Simulation summary

Q: What does detailed balance with unit sticking on rev-vdW-DF2 give for the cyclo[C(CH₂)CHCHCHCH] surface species on rhodium (100) (remark: this method missed its lab check on binding energies)?
A: The log10 k_des (s⁻¹) at 200 °C is -24.4, the log10 k_des (s⁻¹) at 300 °C is -17.0 and the log10 k_des (s⁻¹) at 400 °C is -11.8.

Task: estimate the r2SCAN meta-GGA result for a pair made of a Sc-on-Hf substitution and a Ta-on-Hf substitution (Sc(Hf)–Ta(Hf)) in baddeleyite-type HfO₂ (charge 0) (remark: such values missed their lab check).
Answer: oxygen 1s initial-state core-level shift (CLS) in binding energy with respect to the pristine crystal, for the one atom with the lower value among 2 inequivalent types 3.1 Å from the center of the defect -0.17 eV, initial-state O 1s core-level binding energy shift relative to the pristine crystal for an atom 3.1 Å from the defect center (higher value of 2 inequivalent site types at that distance) 0.23 eV, initial-state ΔBE(O 1s) vs. defect-free crystal (single atom at r = 3.3 Å from defect center) 0.26 eV, initial-state ΔBE(O 1s) vs. defect-free crystal (single atom at r = 3.4 Å from defect center) -0.24 eV, initial-state ΔBE(O 1s) vs. defect-free crystal (single atom at r = 3.8 Å from defect center) 0.22 eV and initial-state ΔBE(O 1s) vs. defect-free crystal (single atom at r = 3.9 Å from defect center) -0.25 eV

Task: estimate the r2SCAN with HSE06 band edges result for a Cu-on-In substitution (Cu(In)) in ordered In₀.₅Al₀.₅P (space group P-4m2, no. 115) (in the growth that favours it most, with chemical potentials relative to the elements of -0.08 eV for Cu and -0.54 eV for In) (remark: not checked against measurements).
Answer: formation energy at the VBM for charge state +2 2.39 eV, formation energy at the VBM for charge state 0 1.83 eV and formation energy at the VBM for charge state -2 3.53 eV

Task: estimate the HSE06 hybrid DFT result for Au on Mo's site in 2H-MoS2 (space group P63/mmc) (remark: spin-orbit coupling matters here, and is left out; less sure for a partly filled d or f shell).
Answer: transition level ε(0/-) measured down from the CBM 0.65 eV

Q: What does LC-ωPBE-D3(BJ)/SMD//B3LYP-D4 with no outer waters give for the aqueous conversion of [WF4(H2O)2] (octahedral, triplet) to [WF4(H2O)2] (octahedral, singlet) (remark: not checked against measurements)?
A: The standard Gibbs energy change at 25 °C is 76.7 kJ mol⁻¹.

Task: estimate the r2SCAN meta-GGA result for a Ga atom (bonded to 4 O at 1.83 to 1.87 Å) (the higher in coupling of 2 such) in am-Ga₂O₃ (defect-free, quenched sample 6) (remark: such values missed their lab check; a learned potential made the glass).
Answer: ⁷¹Ga quadrupolar coupling constant C_Q -12.2 MHz and asymmetry parameter η of the electric field gradient tensor 0.52

Task: estimate the transition-state theory on HSE06-D3(BJ)//r2SCAN+rVV10 result for the ligand transfer F* + SiCl4 → Cl* + SiFCl3, which hands Cl to a top Zr atom (originally bonded to 6 F; already with 1 Cl in place of as many F) on β-ZrF4(100) (1.54 nm² cell) (remark: r2SCAN+rVV10 missed its lab check on barriers).
Answer: log10 of the pseudo-first-order rate constant in s⁻¹ per free site, from the gas at 1 Torr and 150 °C -4.5, log10 of the pseudo-first-order rate constant in s⁻¹ per free site, from the gas at 1 Torr and 250 °C -3.6, log10 of the pseudo-first-order rate constant in s⁻¹ per free site, from the gas at 1 Torr and 350 °C -2.9, log10 of the kinetic constant in s⁻¹ for the adsorbed molecule passing over the barrier at 150 °C 0.9, log10 of the kinetic constant in s⁻¹ for the adsorbed molecule passing over the barrier at 250 °C 2.9 and log10 of the kinetic constant in s⁻¹ for the adsorbed molecule passing over the barrier at 350 °C 4.2

Task: estimate the r2SCAN ΔSCF on r2SCAN+rVV10 geometries result for a B atom (in BHO; bonded to O, and to 2 O of the surface) of the adsorbed product of the step O-H* + O-B(OH)2* → (O)2B(OH)* + H2O (earlier: BCl3 binds at O-H and loses Cl as HCl, then H2O replaces the grafted group's Cl with OH, releasing HCl (twice)) on amorphous SiO2 with 4.1 OH per nm² (coverage 0.69 per nm²) (remark: its lab check passed, but had no case like this; one small patch, and a learned potential made the glass; the surface is metastable, as it has a lower form; the product may have lower forms).
Answer: binding energy Eb of the boron 1s level with respect to the vacuum level of the surface without adsorbates (calibrated to one measured line) 199.19 eV